First-principles data

At the r2SCAN+rVV10 level, the (10-10) face of hexagonal NaPt2S3 (space group P63mc, #186) shows a surface energy σ of 1.11 J m⁻².
At the DFT-r2SCAN level, tetragonal Na2CaAu2 (space group P42/mnm, #136) shows a density ρ of 6.47 g/cm3, a formation energy ΔE_cp relative to the most competing phases of 46 meV/atom, an energy of cohesion of 2.68 eV/atom and a N(E_F) of 0.28 per eV per atom.
According to perturbation theory (r2SCAN), monoclinic KNaAl2Sb8 (space group Pm, #6) has an ε_inf specified in the AMSET settings of 15.6.
At the DFT-r2SCAN level, hexagonal SrAuSb (space group P63/mmc, #194) shows an E_form of -1.02 eV/atom.
At the DFT-HSE06 level, orthorhombic KCuTe4 (space group P212121, #19) shows a calculated E_gap of 1.10 eV.
According to DFT-r2SCAN, the (40-1) face of monoclinic In3Se2S2 (space group C2/m, #12) has a work function Φ of 4.33 eV.
At the DFT-r2SCAN level, trigonal Ag3Zn2Ga (space group P-3m1, #164) shows an E_form of 0.01 eV/atom.
At the r2SCAN+rVV10 level, cubic LiHf2S4 (space group Fd-3m, #227) shows a calculated E_gap of 0.00 eV.
According to DFT-r2SCAN, AlSbO4 (space group P21/c) has a rigidity modulus of 129 GPa and a modulus of elasticity of 322 GPa.
At the strained cells' stresses (r2SCAN+rVV10) level, rhombohedral YBiTe3 (space group R-3m, #166) (temperature: 600, bands: hse06, carriers: holes, doping: 19) shows a longitudinal elastic modulus (AMSET input) of 49 GPa.
At the r2SCAN+rVV10 level, monoclinic scandium oxyiodide (space group P21/c, #14) shows a calculated E_gap of 2.30 eV.
According to r2SCAN+U, monoclinic Mo2P4O15 (space group P21, #4) has an E_form of -2.28 eV/atom.
At the DFT-r2SCAN level, rhombohedral ScZr3Ru4 (space group R-3m, #166) shows a magnetization M of 0.00 μB/atom.
According to DFT-r2SCAN, hexagonal Zr3Ti2Pt3 (space group P63/mcm, #193) has a K_0 of 163 GPa.
According to DFT-r2SCAN, orthorhombic Y3RhO (space group Cmcm, #63) has a density ρ of 6.30 g/cm3, a formation energy ΔE_cp relative to the most competing phases of 82 meV/atom, an energy of cohesion of 5.75 eV/atom and a N(E_F) of 0.64 per eV per atom.
According to r2SCAN+rVV10, As2O2S (space group Pc) has an E_form of -0.89 eV/atom.
According to r2SCAN+rVV10, tetragonal CuMg2AlTe4 (space group I-42m, #121) has a density ρ of 4.48 g/cm3, a formation energy ΔE_cp relative to the most competing phases of 26 meV/atom and an energy of cohesion of 3.38 eV/atom.
According to DFT-r2SCAN, orthorhombic lithium metasilicate (space group Cmc21, #36) (temperature: 300) has a c-axis κ_lat at 300 K from first-principles Boltzmann transport (r²SCAN) of 15.95 W m⁻¹ K⁻¹.
According to DFT-HSE06, rhombohedral BaLaSbTe (space group R3m, #160) has a cell volume per atom of 39.2 Å^3/atom.
According to strained cells' stresses (r2SCAN+rVV10), CuAu3Ga2Al2Te8 (space group P2) has a longitudinal elastic modulus (AMSET input) of 45 GPa.
At the DFT-r2SCAN level, cubic tribarium tungstate (space group Fm-3m, #225) shows an E_form of -2.83 eV/atom.
According to DFT-r2SCAN, monoclinic Mg2ZrAlB8 (space group Pm, #6) has a rigidity modulus of 153 GPa and a modulus of elasticity of 360 GPa.
At the r2SCAN+rVV10 level, RbKSi6As6 (space group Cm) shows a calculated E_gap of 1.23 eV.
According to DFT-r2SCAN, the (301) surface of Cs4Zn2PbSn (space group Pmmn) has a surface energy σ of 0.28 J m⁻².